According to rev-vdW-DF2, neutral V$_{\mathrm{Mg}}$ (next to 6 Mg, 2 Y and 4 Zn) in Mg$_7$YZn$_5$ (space group Cm) (periodic cell with 26 atoms) has a density of states within about 0.4 eV of the Fermi level of 0.386 states/eV per atom. According to PET-OMat-S (machine-learned potential), the (101) surface of MgZr3Co2 (space group P4/mmm) (11.8 Å film) has a surface energy of 1.39 J/m². At the PBEsol level, Cu$_2$Ti (space group P6$_3$/mmc) shows a transverse speed of sound in a polycrystal of 2.835 km/s and an elastic Debye temperature of 400.9 K. According to LDA, a sheet of 14H-PbI2 (space group P3m1) (4 layers) has an electron affinity of 4.25 eV. According to r²SCAN+rVV10, an isolated sheet of F$_3$OW (space group Cmcm) (N = 2 layers) has a work function of 5.57 eV. At the r2SCAN level, In4GaAs4Sb (space group Imm2) shows a theoretical gap between filled and empty levels of 0.000 eV. At the DD-r²SCANH level, I$_{\mathrm{S}}$ in FIrS (space group R3m) (substitution level 1/16) shows a theoretical widest gap near the Fermi level of 1.387 eV, a theoretical gap between filled and empty levels of 0.000 eV, a net spin moment of the cell of 1 μB and a largest spin moment on one atom of 0.180 μB. According to HSE06, the (100) surface of TiIn2 (space group Cmmm) (8.5 Å film) (remark: doubtful: it includes the strain energy of another functional's geometry) has a surface energy of 0.99 J/m². According to LDA, a neutral Al-on-Cr antisite in CrCuAl2 (space group P4/mmm) (32-atom cell, from the pure elements) (remark: doubtful: it includes the strain energy of another functional's geometry) has a formation energy of 0.65 eV. At the TM level, neutral Sr$_{\mathrm{i}}$ in Bi$_2$SbSr$_4$ (space group I$\bar{4}$2d) (vs. pure elements, 28 atoms/cell) (remark: doubtful: it includes the strain energy of another functional's geometry) shows a formation energy of 0.30 eV. According to MACE-MPA-0+D3(BJ) (machine-learned potential), neutral As$_{\mathrm{P}}$ (site 3 of 4) in ordered In$_{0.25}$Ga$_{0.75}$P$_{0.5}$As$_{0.5}$ (space group R3m) (vs. pure elements, 48 atoms/cell) has a formation energy of 0.06 eV. At the HISS+SOC level, a sheet of ScTaO4 (space group P2/m) (3 layers) shows an electron affinity of 3.93 eV. According to PBEsol, the (100) surface of Co2NiAg (space group I4/mmm) (3.6 Å film) has a surface energy of 1.75 J/m². According to HSE06, Sb$_{\mathrm{As}}$ (site 5 of 7) in ordered In$_{0.875}$Ga$_{0.125}$P$_{0.125}$As$_{0.875}$ (space group P1) (substitution level 1/14) has a theoretical widest gap near the Fermi level of 0.560 eV and a theoretical gap between filled and empty levels of 0.560 eV. At the PET-OMat-S (machine-learned potential) level, a (110) slab of H$_5$La$_2$ (space group I4$_1$/amd) (9.7 Å thick) shows a surface energy of 0.73 J/m². At the PBEsol level, Cm3CdO4 (space group R-3m) shows a lattice constant a of 6.905 Å and a lattice constant c of 8.556 Å.